First-principles data

Crystal, System, Method, Remark, Result
intergranular cobalt diffusion along the Σ3(111)[1-10] symmetrical tilt boundary in fcc copper, -, RPBE, the same calculation in r2SCAN missed its lab check, diffusion barrier of the Co_CuV_Cu pair along [1-10] 0.84 eV; diffusion barrier of the Co_CuV_Cu pair along [11-2] 0.84 eV
Co diffusion along the coincidence interface of Cu(111) with β-Si3N4(0001), "matched at 9:1 surface cells, rotated by 0°, Si3N4 strained by -0.3% and -0.3%", RPBE, the same calculation in r2SCAN missed its lab check; an idealized interface, diffusion barrier of the Co_CuV_Cu pair along [-101] 1.38 eV; diffusion barrier of the Co_CuV_Cu pair along [1-21] 1.38 eV; migration energy of the Co interstitial or interstitialcy along [-101] 1.70 eV; migration energy of the Co interstitial or interstitialcy along [1-21] 1.70 eV